Q: What does MACE-MPA-0 (machine-learned potential) give for CdHgTe<sub>2</sub> (P-4m2, #115)?
A: The maximum zone-centre vibrational frequency of the computational cell is 128.1 cm^-1 and the alloy formation enthalpy from the F-43m parent compounds CdTe and HgTe is 1.622 meV atom⁻¹.

Task: estimate the PBEsol result for Sr<sub>2</sub>HfTiO<sub>6</sub> (Fm-3m, #225).
Answer: maximum zone-centre vibrational frequency of the computational cell 855.3 cm^-1

Task: estimate the PBEsol result for ZrSnO4 (Pmma).
Answer: maximum zone-centre vibrational frequency of the computational cell 932.5 cm^-1

Q: What does r2SCAN give for cubic mercury(II) telluride (F-43m, #216)?
A: The maximum zone-centre vibrational frequency of the computational cell is 127.5 cm^-1.

Task: estimate the BLYP result for trilithium antimonide (Li<sub>3</sub>Sb) (Immm, #71).
Answer: maximum zone-centre vibrational frequency of the computational cell 376.6 cm^-1

Q: What does PET-OMat-S (machine-learned potential) give for In<sub>2</sub>Sc<sub>2</sub>Se<sub>3</sub>Te<sub>3</sub> (Imm2, #44)?
A: The maximum zone-centre vibrational frequency of the computational cell is 244.8 cm^-1.

Q: What does r2SCAN give for chalcopyrite lithium aluminum ditelluride?
A: The maximum zone-centre vibrational frequency of the computational cell is 338.1 cm^-1.

Task: estimate the PBE result for Cs<sub>2</sub>SnBrClI<sub>4</sub> (I4mm, #107).
Answer: maximum zone-centre vibrational frequency of the computational cell 243.6 cm^-1 and alloy formation enthalpy from the I4/mmm parent compounds Cs<sub>2</sub>SnBr<sub>2</sub>I<sub>4</sub> and Cs<sub>2</sub>SnCl<sub>2</sub>I<sub>4</sub> 0.008 meV atom⁻¹

Task: estimate the PBEsol result for ScBN<sub>2</sub> (Pmn2<sub>1</sub>, #31).
Answer: maximum zone-centre vibrational frequency of the computational cell 1059 cm^-1

Q: What does SevenNet-0 (machine-learned potential) give for CaZn<sub>3</sub>F<sub>8</sub> (Pm-3m, #221)?
A: The maximum zone-centre vibrational frequency of the computational cell is 438.2 cm^-1.

Task: estimate the PBEsol result for ZrSiO4 (P2).
Answer: maximum zone-centre vibrational frequency of the computational cell 1064 cm^-1

Q: What does PBE give for Cd<sub>4</sub>S<sub>3</sub>Se (Amm2, #38)?
A: The maximum zone-centre vibrational frequency of the computational cell is 271.9 cm^-1.

Q: What does LDA give for HfZrSi2O8 (I-4m2)?
A: The maximum zone-centre vibrational frequency of the computational cell is 1029 cm^-1 and the alloy formation enthalpy from the I41/amd parent compounds ZrSiO<sub>4</sub> and HfSiO<sub>4</sub> is 0.225 meV atom⁻¹.

Q: What does r2SCAN+D3(BJ)-ATM give for a freestanding sheet of Sb<sub>2</sub>TaNbS<sub>8</sub>?
A: The maximum zone-centre vibrational frequency of the computational cell is 350.1 cm^-1.

Task: estimate the PET-MAD-S 1.6 (machine-learned potential) result for TaNbW<sub>2</sub>S<sub>8</sub> (Cmm2, #35).
Answer: maximum zone-centre vibrational frequency of the computational cell 502.2 cm^-1

Task: estimate the MACE-MPA-0 (machine-learned potential) result for Ta<sub>2</sub>Ga<sub>3</sub>Ag<sub>3</sub> (P-4m2, #115).
Answer: maximum zone-centre vibrational frequency of the computational cell 173.4 cm^-1

Task: estimate the MACE-MPA-0 (machine-learned potential) result for CdHgIr2O6 (Amm2).
Answer: maximum zone-centre vibrational frequency of the computational cell 586.3 cm^-1

Task: estimate the PBEsol result for In<sub>2</sub>C<sub>3</sub>N<sub>6</sub> (R-3c, #167).
Answer: maximum zone-centre vibrational frequency of the computational cell 2222 cm^-1

Task: estimate the LDA result for SnGe<sub>2</sub>O<sub>6</sub> (C222, #21).
Answer: maximum zone-centre vibrational frequency of the computational cell 1031 cm^-1

Q: What does PBE+D3(BJ) give for zinc-blende cadmium(II) selenide (F-43m, #216)?
A: The maximum zone-centre vibrational frequency of the computational cell is 184.8 cm^-1.

Task: estimate the PBEsol+D3 result for monocalcium silicate (CaSiO<sub>3</sub>) (R-3c, #167).
Answer: maximum zone-centre vibrational frequency of the computational cell 1065 cm^-1

Q: What does MACE-MPA-0 (machine-learned potential) give for SbAsTa<sub>2</sub>O<sub>8</sub> (Pnn2, #34)?
A: The maximum zone-centre vibrational frequency of the computational cell is 904.7 cm^-1.

Task: estimate the Stillinger-Weber (force field) result for CdZnSeTe (P3m1, #156).
Answer: maximum zone-centre vibrational frequency of the computational cell 301.3 cm^-1

Q: What does PBE give for In<sub>2</sub>HfSiO<sub>7</sub> (Cm, #8)?
A: The maximum zone-centre vibrational frequency of the computational cell is 996.4 cm^-1 and the alloy formation enthalpy from the C2/m parent compounds In<sub>2</sub>Hf<sub>2</sub>O<sub>7</sub> and In<sub>2</sub>Si<sub>2</sub>O<sub>7</sub> is 0.823 meV atom⁻¹.